Within CCSD(T)//ωB97X-D3(BJ), the gas-phase ligand exchange ZnCl₂ + CH₃CH(CH₃)OH → Zn(CH₃CH(CH₃)O)Cl + HCl is found to have a reaction enthalpy at 298 K of 79.3 kJ/mol.

the metathesis reaction Al(CH₃)₂Cl + GeH₄ → AlH(CH₃)Cl + GeH₃CH₃ in the gas phase was studied in CCSD(T)//ωB97X-D3(BJ) (remark: not checked against measurements), where its reaction enthalpy at 298 K equals 18.0 kJ/mol.

Within CCSD(T)//PBE0-D3(BJ), the gas-phase reaction NiBr2 + H2 → NiHBr + HBr (remark: not checked against measurements; the program warned about an electronic state) is found to have a reaction enthalpy at 298 K of 151.6 kJ/mol.

Within PBE0-D3(BJ)//ωB97X-D3(BJ), the reaction Zr(N(CH₃)₂)4(g) + SiH₄(g) → Zr(N(CH₃)₂)3(SiH₃)(g) + HN(CH₃)₂(g) (remark: not checked against measurements) is found to have a reaction enthalpy at 298 K of 68.8 kJ/mol.

Within CCSD(T)//ωB97X-D3(BJ), the gas-phase abstraction reaction of RuCl₂(CO)₃ with CH₃ to give RuCl(CO)₃ and CH₃Cl (remark: the same calculation in ωB97M-V missed its lab check on transition metals' reaction enthalpies) is found to have a reaction enthalpy at 298 K of -52.3 kJ/mol.

the gas-phase reaction of CrO₂Cl₂ with HN(CH₃)₂ giving CrO₂(N(CH₃)₂)Cl and HCl was studied in CCSD(T)//ωB97X-D3(BJ) (remark: the same calculation in ωB97M-V missed its lab check on transition metals' reaction enthalpies), where its reaction enthalpy at 298 K equals -41.2 kJ/mol.

Within PBE0-D3(BJ)//ωB97X-D3(BJ), the metathesis reaction MoI₄ + SiCl₄ → MoClI₃ + SiCl₃I in the gas phase (remark: not checked against measurements) is found to have a reaction enthalpy at 298 K of 26.8 kJ/mol.

Within PW6B95-D3(BJ)//ωB97X-D3(BJ), the gas-phase formation of Hf(OH)₄ and HI from Hf(OH)₃I and H₂O by protonolysis (remark: the same calculation in ωB97M-V missed its lab check on transition metals' reaction enthalpies) is found to have a reaction enthalpy at 298 K of 28.6 kJ/mol.

the gas-phase protolysis In(CH3)I2 + HI → InI3 + CH4 was studied in ωB97M-V//ωB97X-D3(BJ), where its reaction enthalpy at 298 K equals -139.2 kJ/mol, its Gibbs energy of reaction at 100 °C and 1 bar equals -128.8 kJ/mol, its Gibbs energy of reaction at 200 °C and 1 bar equals -125.8 kJ/mol, its Gibbs energy of reaction at 300 °C and 1 bar equals -122.5 kJ/mol and its Gibbs energy of reaction at 400 °C and 1 bar equals -119.2 kJ/mol.

Al(CH₃CH(CH₃)O)(CH₃)(NH₂) + NH₃ → Al(CH₃CH(CH₃)O)(NH₂)₂ + CH₄ (gas phase) was studied in CCSD(T)//ωB97X-D3(BJ), where its reaction enthalpy at 298 K equals -84.6 kJ/mol.

Within r²SCAN-D4//ωB97X-D3(BJ), the gas-phase abstraction by Cl from Cu(acetylacetonate)2, giving Cu(CH₃C(O)CHC(CH₂)O)(acetylacetonate) + HCl (acac: acetylacetonate) (remark: the same calculation in ωB97M-V missed its lab check on transition metals' reaction enthalpies) is found to have a reaction enthalpy at 298 K of -55.7 kJ/mol.

the gas-phase formation of SiI₂(OH)₂ and H₂ from SiHI₂OH and H₂O by protonolysis was studied in ωB97M-V//ωB97X-D3(BJ), where its reaction enthalpy at 298 K equals -97.4 kJ/mol, its Gibbs energy of reaction at 100 °C and 1 bar equals -86.9 kJ/mol, its Gibbs energy of reaction at 200 °C and 1 bar equals -84.3 kJ/mol, its Gibbs energy of reaction at 300 °C and 1 bar equals -82.0 kJ/mol and its Gibbs energy of reaction at 400 °C and 1 bar equals -80.0 kJ/mol.